DFT results

| Compound | Space group | Case | Method | Remark | Result |
|---|---|---|---|---|---|
| β-Ga2O3 (C2/m) with H on 2.78% of the O sites (1.6×10²¹ cm⁻³) | - | periodic array of neutral dopants, site beside 3 Ga (1 of them tetrahedral), at the undoped r2SCAN lattice, site symmetry m, no spin-orbit coupling | HSE06 on r2SCAN geometries | not checked against measurements; another form is close in energy, and other methods may prefer it | dopant-induced energy shift of the lowest-lying state split from the valence-band edge -0.081 eV; spectral weight carried by the lowest component of the split valence band maximum 31 %; ΔE on doping of the 2nd-lowest split VBM level -0.024 eV; spectral weight of the second-lowest sublevel of the split valence band edge 57 % |
| anatase (titanium dioxide) | - | Cu<sub>Ti</sub> center, at the chemical-potential limit giving the lowest formation energy, Δμ(Cu) = -0.47 eV, Δμ(Ti) = -7.8 eV (elemental references) | r2SCAN with HSE06 band edges | not converged with the cell's size; not checked against measurements | charge-state -3 formation energy (E<sub>F</sub> at the VB maximum) 9.26 eV |
| amorphous In-Zn oxide (In:Zn = 1:1) | - | O atom (bonded to 2 In and 2 Zn at 1.97 to 2.28 Å) (the higher in coupling of 2 such), defect-free, quenched sample 1 | r2SCAN with semicore states | such values missed their lab check; a learned potential made the glass | nuclear quadrupole coupling constant C_Q of ¹⁷O 2.60 MHz |
| W<sub>2</sub>NiB<sub>2</sub> | Immm | structure optimized with r2SCAN, axes chosen so that c > b > a | r2SCAN + spin-orbit coupling | - | G/A (ballistic) across (111) 0.264 ×10¹⁵ S/m² |
| gaseous Ti(OH) | - | name: hydroxotitanium | ωB97X-D3(BJ) | a ground state's spin is unsure | Hirshfeld charge q(Ti) 0.27 e; q<sub>Hirshfeld</sub>(OH) -0.27 e; Hirshfeld N<sub>α</sub> − N<sub>β</sub> for the Ti atom 2.96; Hirshfeld fragment spin population ρ<sub>spin</sub> of the hydroxo ligand 0.04 |
| bixbyite indium oxide | - | (Si<sub>In</sub>–O<sub>i</sub>) defect complex, net charge +1, at the In lattice position having 6 O atoms 2.13 to 2.23 Å away | r²SCAN | - | Bader charge of one O atom 2.5 Å from the defect center (higher value of the 2 types at that distance) -1.26 e; average partial charge from Bader analysis of 2 indium atoms 3.3 Å away from the defect center 1.94 e; average partial charge from Bader analysis of 4 indium atoms 3.4 Å away from the defect center 1.94 e; Bader partial charge q on one oxygen atom lying 3.4 Å from the defect center -1.28 e; Bader partial charge q on one oxygen atom lying 3.8 Å from the defect center -1.27 e; Bader partial charge q on one indium atom lying 3.8 Å from the defect center 1.92 e |
| gas-phase reaction Rh(acac)(cod) → Rh(CH3)(cod) + CH3C(O)CHCO | - | acac: acetylacetonate, cod: 1,5-cyclooctadiene | CCSD(T)//PBE0-D3(BJ) | not checked against measurements | reaction enthalpy Δ<sub>r</sub>H at T = 298 K 308.9 kJ/mol |
| a-ZrO<sub>2</sub> | - | reaction Zr-O + H2 → Zr-H + H-O of one molecule with one Zr-O bond, lowest obtained in a survey of bonds of the same type | r2SCAN+rVV10 | this method missed its lab check on reaction energies; a learned potential made the glass; the search is unsure in glasses with a metal; the attacked bond doesn't fully break; includes a lasting rearrangement of the glass | E(product) − E(empty glass) − E(free molecule) 0.39 eV |
| the gas-phase reaction Al(tBu)Cl2 → AlHCl2 + Me2C=CH2 | - | - | transition-state theory on PBE0-D3(BJ) | not checked against measurements | log10 of the first-order rate coefficient at the high-pressure limit, in s⁻¹, at 200 °C -3.9; log10 of the first-order rate coefficient at the high-pressure limit, in s⁻¹, at 300 °C -1.1; log10 of the first-order rate coefficient at the high-pressure limit, in s⁻¹, at 400 °C 0.9 |
| two-atom system of uncharged Fe and Ni in free space | - | lowest-lying state found, central collision (b = 0), energy in the centre-of-mass frame | scalar-relativistic MP2 | not checked against measurements; less sure, as one determinant describes the pair poorly; far from CCSD(T), as second order isn't enough | classical turning point at 1 eV 1.561 Å; classical turning point at 3 eV 1.485 Å |
| elementary step *Al(N(CH<sub>3</sub>)<sub>2</sub>)2 → *Al(N(CH<sub>3</sub>)<sub>2</sub>) + *N(CH<sub>3</sub>)<sub>2</sub> over the Al–Sc-terminated Al<sub>3</sub>Sc (111) facet | - | - | optB88-vdW//rev-vdW-DF2 | this method puts whole depositions too far uphill | energy of reaction with all species adsorbed separately 0.43 eV |
| the gas-phase dissociation AlH(NH2) → Al(NH2) + H | - | - | B2GP-PLYP-D3(BJ)//ωB97X-D3(BJ) | not checked against measurements | energy required to break the bond at T = 0 K 1.74 eV |